formula	symmetry	theory	SOC-induced valence-band spin splitting [meV]	CB spin splitting [meV]
F6 P1 Sb1	Pm	r2SCAN + SOC	4	150
Ca1 In2 Se4	I422	r2SCAN + SOC	16	22